First-principles data

spinel CoFe2O4 (space group Fd-3m, no. 227) (u: 4.0, double counting: following, bands: pbesol, kelvin: 600, wavelength: 633) was studied in PBEsol+DMFT at 600 K with U = 4 eV and no U on the anions, where its E_g from paramagnetic DMFT optics equals 1.5 eV, its DMFT reflectance at 633 nm equals 21 %, its α(633 nm) from DMFT equals 11.5 per μm, its DMFT absorption onset (α = 5 μm⁻¹) in the insulating state equals 1.7 eV and its α_sol (200 nm insulator film, DMFT) equals 52 %.
double perovskite Ca2CoO6Re (double counting: fixed, bands: pbesol, kelvin: 600, wavelength: 633) was studied in PBEsol+DMFT at 600 K with no U on the anions and a fixed double counting, where its E_g from paramagnetic DMFT optics equals 0.0 eV, its DMFT reflectance at 633 nm equals 14 %, its α(633 nm) from DMFT equals 16.0 per μm, its DMFT optical conductivity integrated up to 0.5 eV, normalized to the band-structure value equals 11 %, its α_sol (flat metal surface, DMFT) equals 72 % and its visible light transmittance of a 10 nm metal film (DMFT) equals 83 %.
hexagonal GeNTi2 (space group P6_3/mmc, no. 194) (double counting: following, bands: r2scan, kelvin: 600, wavelength: 5000) was studied in r²SCAN+DMFT at 600 K with no U on the anions, where its E_g from paramagnetic DMFT optics equals 0.0 eV, its DMFT reflectance at 5000 nm equals 93 %, its α(5000 nm) from DMFT equals 48.5 per μm, its DMFT optical conductivity integrated up to 0.5 eV, normalized to the band-structure value equals 96 %, its solar absorptance α_s of a planar surface (DMFT) equals 39.2 % and its visible light transmittance of a 10 nm metal film (DMFT) equals 26 %.
Within r²SCAN+DMFT at 600 K with a fixed double counting, tetragonal AlFe5Mn2 (space group P4/mmm, no. 123) (double counting: fixed, bands: r2scan, kelvin: 600, wavelength: 5000) is found to have an E_g from paramagnetic DMFT optics of 0.0 eV, a DMFT reflectance at 5000 nm of 87 %, an α(5000 nm) from DMFT of 34.2 per μm, a DMFT optical conductivity integrated up to 0.5 eV, normalized to the band-structure value of 67 %, a solar absorptance α_s of a planar surface (DMFT) of 30 % and a visible light transmittance of a 10 nm metal film (DMFT) of 18 %.
Within r²SCAN+DMFT at 600 K with a fixed double counting, orthorhombic Co6MnSi (space group Amm2, no. 38) (double counting: fixed, bands: r2scan, kelvin: 600, wavelength: 5000) is found to have an E_g from paramagnetic DMFT optics of 0.0 eV, a DMFT reflectance at 5000 nm of 86 %, an α(5000 nm) from DMFT of 31.7 per μm, a DMFT optical conductivity integrated up to 0.5 eV, normalized to the band-structure value of 60 %, a solar absorptance α_s of a planar surface (DMFT) of 36 % and a visible light transmittance of a 10 nm metal film (DMFT) of 22 %.
orthorhombic FeLa3 (space group Pnma, no. 62) (double counting: fixed, bands: r2scan, kelvin: 600, wavelength: 5000) was studied in r²SCAN+DMFT at 600 K with a fixed double counting, where its E_g from paramagnetic DMFT optics equals 0.0 eV, its DMFT reflectance at 5000 nm equals 79 %, its α(5000 nm) from DMFT equals 21.8 per μm, its DMFT optical conductivity integrated up to 0.5 eV, normalized to the band-structure value equals 101 %, its solar absorptance α_s of a planar surface (DMFT) equals 36.6 % and its visible light transmittance of a 10 nm metal film (DMFT) equals 20 %.
tetragonal Mn4Si2Tb (space group P4_2/mnm, no. 136) (double counting: fixed, bands: r2scan, kelvin: 600, wavelength: 5000) was studied in r²SCAN+DMFT at 600 K with a fixed double counting (remark: 4f levels left out), where its E_g from paramagnetic DMFT optics equals 0.0 eV, its DMFT reflectance at 5000 nm equals 79 %, its α(5000 nm) from DMFT equals 21.4 per μm, its DMFT optical conductivity integrated up to 0.5 eV, normalized to the band-structure value equals 84 %, its solar absorptance α_s of a planar surface (DMFT) equals 42.6 % and its visible light transmittance of a 10 nm metal film (DMFT) equals 26 %.